Computed values

1. Ir1 Li3 O4 (C2/m): DFT (r2SCAN) maximum atomic magnetic moment μ_max 0.78 Bohr magnetons, magnetization 0.00 T, FM stabilisation energy against the most favourable competing order -12 meV per magnetic atom
2. Hf1 Mg2 O4 (Fd3̄m): DFT (r2SCAN) ρ_calc 6.07 g/cm³, decomposition energy ΔE_d (compound minus competing phases) 78 meV/atom, cohesion energy 6.27 eV atom⁻¹
3. Ni3 S2 (Cmcm): DFT (r2SCAN) ρ_calc 6.57 g/cm³, decomposition energy ΔE_d (compound minus competing phases) 137 meV/atom, cohesion energy 4.27 eV atom⁻¹, electronic DOS g(E_F) 0.50 per eV per atom; vs experiment: Ni3 S2 (R32): cohesive energy = 4.3 eV per atom; Ni3 S2 (heazlewoodite, R32): density = 5.82 g/cm³ (measured specific gravity, natural mineral)
4. Y3Co13B2 (P6/mmm): DFT (r2SCAN) maximum atomic magnetic moment μ_max 1.92 Bohr magnetons, magnetization 0.88 T, absolute DOS spin polarization at E_F 67 %, FM stabilisation energy against the most favourable competing order 4 meV per magnetic atom
5. shandite-type Ni₃Tl₂S₂: DFT (r2SCAN) average volume per atom 17.2 Å3/atom
6. Cr2 Ni1 O4 (Imma): PBEsol+DMFT at 600 K, paramagnetic largest equal-time local moment along one axis in DMFT 3.07 Bohr magnetons, maximum single-axis long-lived local moment of the paramagnetic phase from DMFT 2.9 Bohr magnetons, DMFT band gap in the paramagnetic phase 2.6 eV; vs experiment: Cr2 Ni1 O4 (spinel, Fd-3m): optical gap = 1.8 eV (ceramic, 298 K, UV-Vis absorption)
7. Np1 Ru2 Si1 (Fm3̄m): DFT (r2SCAN) maximum atomic magnetic moment μ_max 3.05 Bohr magnetons, magnetization 0.55 T, absolute DOS spin polarization at E_F 68 %, FM stabilisation energy against the most favourable competing order 126 meV per magnetic atom
8. Mn1 O4 Re1 (P1̄): DFT (r2SCAN) average volume per atom 11.1 Å3/atom
9. H1 Mg1 P1 Sr1 (P4/nmm): DFT (r2SCAN) net spin moment 0.00 μ_B/atom
10. Al3 Be1 La1 (I4mm): DFT (r2SCAN) heat of formation -0.38 eV atom⁻¹
11. Li1 Mn2 P3 Zn2 (Cm): r2SCAN+rVV10 average volume per atom 16.9 Å3/atom
12. C2 Cu1 N2 Tl1 (P2₁/c): a learned potential, on a structure that the potential relaxed and DFT didn't MLIP-relaxed volume (no DFT relaxation) 17.98 Å3/atom, E_f (MLIP energy and geometry, not DFT-relaxed) 0.313 eV atom⁻¹, MLIP energy above competing phases (MLIP-relaxed structure, no DFT relaxation) 328 meV/atom